First-principles data

[Mg(C₃H₃O₄)(H₂O)₄]⁺(aq), octahedral, singlet, ligand bound by 2 carboxyl O, protonated at carboxyl O; ligand, in any protonation state: malonate
functional: B3LYP-D4/C-PCM with 12 explicit outer waters
average bond distance between Mg and the carboxyl O of the ligand: 2.064 Å
mean Mg–O(aqua) distance: 2.103 Å
count of donated hydrogen bonds to outer-sphere water: 9
no. of H-bonds accepted from outer H₂O: 5